Simulation summary

DFT (r2SCAN) predicts that tetragonal Ca₂IrCu (P4/mmm, no. 123) has an Im ε_inter at ħω = 3 eV of 5.3 and an Im ε_inter at ħω = 5 eV of 5.3.

DFT (r2SCAN) predicts that cubic LaYScMg (F4̄3m, no. 216) has an Im ε_inter at ħω = 0.5 eV of 56, an Im ε_inter at ħω = 0.75 eV of 40, an Im ε_inter at ħω = 1 eV of 30, an Im ε_inter at ħω = 1.25 eV of 34, an Im ε_inter at ħω = 1.5 eV of 25 and an Im ε_inter at ħω = 2 eV of 21.

DFT (r2SCAN) predicts that tetragonal TiNi₄Al₃ (P4/mmm, no. 123) has an Im ε_inter at ħω = 0.5 eV of 32, an Im ε_inter at ħω = 0.75 eV of 23, an Im ε_inter at ħω = 1 eV of 22, an Im ε_inter at ħω = 1.25 eV of 18, an Im ε_inter at ħω = 1.5 eV of 11 and an Im ε_inter at ħω = 2 eV of 17.

DFT (r2SCAN) predicts that SrPdCuP2 (I-4m2) has an Im ε_inter at ħω = 0.5 eV of 9.6, an Im ε_inter at ħω = 0.75 eV of 7.8, an Im ε_inter at ħω = 1 eV of 4.9, an Im ε_inter at ħω = 1.25 eV of 5.9, an Im ε_inter at ħω = 1.5 eV of 14 and an Im ε_inter at ħω = 2 eV of 14.

DFT (r2SCAN) gives tetragonal YMnRuSi₂ (I4̄m2, no. 119) an Im ε_inter at ħω = 3 eV of 13 and an Im ε_inter at ħω = 5 eV of 7.2.

DFT (r2SCAN) predicts that tetragonal Hf₂PtZn (P4/mmm, no. 123) has an Im ε_inter at ħω = 3 eV of 11 and an Im ε_inter at ħω = 5 eV of 12.

DFT (r2SCAN) predicts that cubic ScRuAl₃ (Pm3̄m, no. 221) has an Im ε_inter at ħω = 0.5 eV of 31, an Im ε_inter at ħω = 0.75 eV of 17, an Im ε_inter at ħω = 1 eV of 16, an Im ε_inter at ħω = 1.25 eV of 16, an Im ε_inter at ħω = 1.5 eV of 21 and an Im ε_inter at ħω = 2 eV of 21.

DFT (r2SCAN) predicts that orthorhombic Au₃Ga (Cmcm, no. 63) has an Im ε_inter at ħω = 3 eV of 7.0 and an Im ε_inter at ħω = 5 eV of 4.9.

DFT (r2SCAN) gives cubic RhGaGe (F4̄3m, no. 216) an Im ε_inter at ħω = 0.5 eV of 36, an Im ε_inter at ħω = 0.75 eV of 25, an Im ε_inter at ħω = 1 eV of 16, an Im ε_inter at ħω = 1.25 eV of 11, an Im ε_inter at ħω = 1.5 eV of 10 and an Im ε_inter at ħω = 2 eV of 8.1.

DFT (r2SCAN) gives cubic Sc₂CoRh (Fm3̄m, no. 225) an Im ε_inter at ħω = 0.5 eV of 48, an Im ε_inter at ħω = 0.75 eV of 39, an Im ε_inter at ħω = 1 eV of 22, an Im ε_inter at ħω = 1.25 eV of 19, an Im ε_inter at ħω = 1.5 eV of 22 and an Im ε_inter at ħω = 2 eV of 19.

DFT (r2SCAN) gives Y2MgSnC (P4/mmm) an Im ε_inter at ħω = 0.5 eV of 17, an Im ε_inter at ħω = 0.75 eV of 17, an Im ε_inter at ħω = 1 eV of 16, an Im ε_inter at ħω = 1.25 eV of 16, an Im ε_inter at ħω = 1.5 eV of 14 and an Im ε_inter at ħω = 2 eV of 16.

DFT (r2SCAN) gives orthorhombic PdZn₂ (Cmcm, no. 63) an Im ε_inter at ħω = 3 eV of 8.5 and an Im ε_inter at ħω = 5 eV of 6.9.

r²SCAN+rVV10 predicts that hexagonal In₂Bi (P6₃/mmc, no. 194) has an Im ε_inter at ħω = 3 eV of 11 and an Im ε_inter at ħω = 5 eV of 2.2.

DFT (r2SCAN) predicts that tetragonal ordered Hf₃In₀.₅Ga₀.₅ (P4/mmm, no. 123) has an Im ε_inter at ħω = 0.5 eV of 61, an Im ε_inter at ħω = 0.75 eV of 54, an Im ε_inter at ħω = 1 eV of 54, an Im ε_inter at ħω = 1.25 eV of 43, an Im ε_inter at ħω = 1.5 eV of 33 and an Im ε_inter at ħω = 2 eV of 25.

DFT (r2SCAN) predicts that tetragonal FeCo₂GaN (P4/mmm, no. 123) has an Im ε_inter at ħω = 3 eV of 12 and an Im ε_inter at ħω = 5 eV of 14.

DFT (r2SCAN) gives cubic ScGa₇ (Fm3̄m, no. 225) an Im ε_inter at ħω = 0.5 eV of 187, an Im ε_inter at ħω = 0.75 eV of 126, an Im ε_inter at ħω = 1 eV of 73, an Im ε_inter at ħω = 1.25 eV of 53, an Im ε_inter at ħω = 1.5 eV of 42 and an Im ε_inter at ħω = 2 eV of 24.